## Pd4Au3Ag2Sn3 [P-3m1], -2.4% biaxial strain in the (11-20) plane
rev-vdW-DF2 results
density of states within about 0.4 eV of the Fermi level: 0.396 states/eV per atom

## ZrTiN2 [C2/m], C2/m ordering
DFT-PBEsol results
density of states within about 0.4 eV of the Fermi level: 0.379 states/eV per atom

## In6P2As3Sb [P3m1], +2% (0001) biaxial strain
rev-vdW-DF2 results
density of states within about 0.4 eV of the Fermi level: 0.477 states/eV per atom

## Ti8C5 [R-3m]
DFT-PBEsol results
density of states within about 0.4 eV of the Fermi level: 0.492 states/eV per atom

## WMo6C7 [P-6m2]
DFT-PBEsol results
density of states within about 0.4 eV of the Fermi level: 0.216 states/eV per atom

## L10 CoNi
DFT (LDA) results
density of states within about 0.4 eV of the Fermi level: 1.253 states/eV per atom
spin polarisation near the Fermi level: -62.94 %
largest spin moment on one atom: 1.626 μB
observed: CoNi (Fm-3m): ordered moment = 1.8 μB (for Co, neutron diffraction)

## WSiC2 [P3m1], uniaxial ε_[11-20] = -1.5%, ε⊥ = 0
DFT-PBEsol results
density of states within about 0.4 eV of the Fermi level: 0.332 states/eV per atom
energy relative to the unstrained cell: 3.530 meV/atom
uniaxial stress, positive in tension: -6.574 GPa

## TaNb3Co8 [P-4m2], -3% biaxial strain in the (001) plane
DFT (LDA) results
density of states within about 0.4 eV of the Fermi level: 1.385 states/eV per atom
energy relative to the unstrained cell: 31.29 meV/atom
mean in-plane stress, positive in tension: -14.31 GPa

## NbO2 [C2/m], +2.4% (100) biaxial strain
WC results
density of states within about 0.4 eV of the Fermi level: 0.303 states/eV per atom

## Fe2CoNi [P4/mmm], +3% [001]/[100] shear strain
DFT-PBEsol results
density of states within about 0.4 eV of the Fermi level: 1.077 states/eV per atom
spin polarisation near the Fermi level: -68.41 %
largest spin moment on one atom: 2.720 μB
energy relative to the unstrained cell: 3.542 meV/atom
shear stress: 3.462 GPa

## ZrTa3Nb4N8 [P3m1], +1.5% (0001) biaxial strain, out-of-plane dimension fixed
WC results
density of states within about 0.4 eV of the Fermi level: 0.256 states/eV per atom

## Nb2S3Se [P-6m2], P-6m2 ordering, 15% unlike pairs
DFT-r2SCAN results
remark: doubtful
density of states within about 0.4 eV of the Fermi level: 0.676 states/eV per atom

## Au2CuSn3 [C2/m]
SCAN results
density of states within about 0.4 eV of the Fermi level: 0.350 states/eV per atom

## V2STe2 [P3m1], -3.6% (0001) biaxial strain
DFT-PBE results
remark: doubtful
density of states within about 0.4 eV of the Fermi level: 0.621 states/eV per atom
largest spin moment on one atom: 0.885 μB
energy relative to the unstrained cell: 41.76 meV/atom

## Ba3ZrTi2S9 [P4mm]
DFT-PBE results
density of states within about 0.4 eV of the Fermi level: 0.149 states/eV per atom

## SrNbO3 [Pnma], +1.2% [010]/[100] shear strain
DFT-PBE results
density of states within about 0.4 eV of the Fermi level: 0.271 states/eV per atom
energy relative to the unstrained cell: 0.398 meV/atom
shear stress: 0.797 GPa

## CoWP [Pnma], +1.2% [010]/[001] shear strain
DFT-r2SCAN results
density of states within about 0.4 eV of the Fermi level: 0.554 states/eV per atom
energy relative to the unstrained cell: 0.675 meV/atom
shear stress: 1.497 GPa

## Sn3Ge8Si3 [Cm], +2.25% uniaxial strain along [001]
DFT-PBE results
density of states within about 0.4 eV of the Fermi level: 0.093 states/eV per atom
energy relative to the unstrained cell: 2.863 meV/atom
uniaxial stress, positive in tension: 1.650 GPa

## WFe2B3 [Cmcm]
DFT-PBE results
density of states within about 0.4 eV of the Fermi level: 0.746 states/eV per atom
energy relative to the Amm2 order: 12.23 meV/atom

## FeCo2NiAl8 [P4/mmm], external pressure of 4 GPa
RPBE results
density of states within about 0.4 eV of the Fermi level: 0.586 states/eV per atom

## V6CN5 [P2/m]
DFT-r2SCAN results
density of states within about 0.4 eV of the Fermi level: 0.767 states/eV per atom

## Ge8Si7C [Cm], uniaxial ε_[001] = -2.4%, ε⊥ = 0
DFT-PBE results
density of states within about 0.4 eV of the Fermi level: 0.077 states/eV per atom

## ScB7N8 [Imm2]
DFT (LDA) results
density of states within about 0.4 eV of the Fermi level: 0.088 states/eV per atom

## Pt2Ni6GeSi7 [Pm], external pressure of 15 GPa
DFT-PBEsol results
density of states within about 0.4 eV of the Fermi level: 0.272 states/eV per atom